compound  system  method  remark  result
TiSi$_{2}$O$_{6}$ in the amorphous state  one HCl molecule, at one cell's bottleneck, in a ring of 3 Ti, 4 Si and 7 O atoms, centred 2.14 Å from the nearest atom of the undisturbed glass, closest contact H to O 1.67 Å, at the transition state  r2SCAN+rVV10  a learned potential made the glass; for the intact gas, which may also react with the glass  Bader charge of the molecule 0.00 e; bond length in the molecule 1.311 Å; largest displacement of an atom of the glass 0.50 Å; strain energy of the glass 0.90 eV
Ta$_{3}$N$_{5}$ in the amorphous state  one triplet O2 molecule, most favorable site in one cell, center to nearest glass atom 2.7 Å before insertion, shortest contact after insertion 2.73 Å for O–N, no thermal motion  r2SCAN+rVV10  a learned potential made the glass; the search can miss sites where the gas takes an electron or reacts; for the intact gas, which may also react with the glass  Bader charge of the molecule -0.15 e; share of the free molecule's spin that stays on it 0.92; bond length in the molecule 1.234 Å; largest displacement of an atom of the glass 0.09 Å; strain energy of the glass 0.05 eV
borosilicate glass with four B to 15 Si (modelled as Si30B8O72)  one CO2 molecule, at one cell's lowest site, centred 2.85 Å from the nearest atom of the undisturbed glass, closest contact C to O 2.86 Å, at rest  r2SCAN+rVV10  the glass is a bond-switching model  Bader charge of the molecule -0.01 e; longest bond length in the molecule 1.170 Å; largest displacement of an atom of the glass 0.08 Å; strain energy of the glass 0.02 eV
amorphous Si$_{40}$O$_{70}$ cell representing SiOₓ at x = 1.75  one triplet O2 molecule, at one cell's bottleneck, in a ring of 7 Si and 6 O atoms, centred 2.16 Å from the nearest atom of the undisturbed glass, closest contact O to O 2.48 Å, at the transition state  r2SCAN+rVV10  the glass is a bond-switching model; the search can miss sites where the gas takes an electron or reacts  Bader charge of the molecule -0.05 e; share of the free molecule's spin that stays on it 0.98; bond length in the molecule 1.227 Å; largest displacement of an atom of the glass 0.39 Å; strain energy of the glass 0.29 eV
amorphous SiOCN with 11% H (modelled as Si40O40N18C10H14)  one CO molecule, at one cell's bottleneck, in a ring of 8 Si, 2 C, 1 N and 5 O atoms, centred 1.94 Å from the nearest atom of the undisturbed glass, closest contact C to H 2.32 Å, at the transition state  r2SCAN+rVV10  the glass is a bond-switching model; for the intact gas, which may also react with the glass  Bader charge of the molecule -0.07 e; bond length in the molecule 1.143 Å; largest displacement of an atom of the glass 1.38 Å; strain energy of the glass 0.47 eV
CaMgSi$_{2}$O$_{6}$ in the amorphous state  one N2 molecule, at one cell's bottleneck, in a ring of 2 Ca, 1 Mg, 3 Si and 6 O atoms, centred 1.46 Å from the nearest atom of the undisturbed glass, closest contact N to O 2.38 Å, at the transition state  r2SCAN+rVV10  a learned potential made the glass; bonds of the glass change; a lower path may be missing  Bader charge of the molecule -0.09 e; bond length in the molecule 1.115 Å; largest displacement of an atom of the glass 1.37 Å; strain energy of the glass 1.97 eV
GeSe in the amorphous state  one H2 molecule, most favorable site in one cell, center to nearest glass atom 2.78 Å before insertion, shortest contact after insertion 2.73 Å for H–Se, no thermal motion  r2SCAN+rVV10  a learned potential made the glass  Bader charge of the molecule -0.03 e; bond length in the molecule 0.752 Å; largest displacement of an atom of the glass 0.23 Å; strain energy of the glass 0.04 eV
GeS$_{2}$ in the amorphous state  one HCl molecule, most favorable site in one cell, center to nearest glass atom 2.92 Å before insertion, shortest contact after insertion 2.12 Å for H–S, no thermal motion  r2SCAN+rVV10  a learned potential made the glass; for the intact gas, which may also react with the glass  Bader charge of the molecule -0.08 e; bond length in the molecule 1.323 Å; largest displacement of an atom of the glass 0.51 Å; strain energy of the glass 0.10 eV
densified non-crystalline SiO$_{2}$  one NO molecule, at one cell's bottleneck, in a ring of 10 Si and 10 O atoms, centred 2.04 Å from the nearest atom of the undisturbed glass, closest contact N to O 2.23 Å, at the transition state  r2SCAN+rVV10  the glass is a bond-switching model; the search can miss sites where the gas takes an electron or reacts  Bader charge of the molecule -0.09 e; share of the free molecule's spin that stays on it 0.97; bond length in the molecule 1.171 Å; largest displacement of an atom of the glass 0.41 Å; strain energy of the glass 0.61 eV
amorphous Hf2Si2O5N2  one H2 molecule, at one cell's bottleneck, centred 1.77 Å from the nearest atom of the undisturbed glass, closest contact H to O 1.83 Å, at the transition state  r2SCAN+rVV10  a learned potential made the glass; bonds of the glass change; what the saddle joins is unconfirmed; the barrier is only a lower bound for its path  Bader charge of the molecule -0.03 e; bond length in the molecule 0.761 Å; largest displacement of an atom of the glass 0.49 Å; strain energy of the glass 0.87 eV
As$_{2}$Se$_{3}$ in the amorphous state  one CH4 molecule, at one cell's bottleneck, in a ring of 6 As and 5 Se atoms, centred 2.08 Å from the nearest atom of the undisturbed glass, closest contact H to As 2.60 Å, at the transition state  r2SCAN+rVV10  a learned potential made the glass; one of the path's saddles is unconfirmed, so the barrier may be too low; a lower path may be missing  Bader charge of the molecule -0.05 e; longest bond length in the molecule 1.092 Å; largest displacement of an atom of the glass 1.05 Å; strain energy of the glass 0.78 eV
hydrogenated amorphous silicon carbonitride (a-SiCN:H, 21 at.% H, Si$_{46}$N$_{32}$C$_{26}$H$_{28}$ cell)  one H2O molecule, at one cell's bottleneck, in a ring of 8 Si, 4 C and 4 N atoms, centred 1.68 Å from the nearest atom of the undisturbed glass, closest contact H to N 1.52 Å, at the transition state  r2SCAN+rVV10  the glass is a bond-switching model; for the intact gas, which may also react with the glass  Bader charge of the molecule -0.08 e; longest bond length in the molecule 1.005 Å; largest displacement of an atom of the glass 0.42 Å; strain energy of the glass 0.53 eV
amorphous Al3O3N  one N2 molecule, at one cell's bottleneck, in a ring of 6 Al, 1 N and 5 O atoms, centred 0.91 Å from the nearest atom of the undisturbed glass, closest contact N to Al 2.17 Å, at the transition state  r2SCAN+rVV10  a learned potential made the glass; bonds of the glass change; for the intact gas, which may also react with the glass  Bader charge of the molecule -0.20 e; bond length in the molecule 1.119 Å; largest displacement of an atom of the glass 1.91 Å; strain energy of the glass 3.21 eV; strain energy that stays once the gas is removed 0.84 eV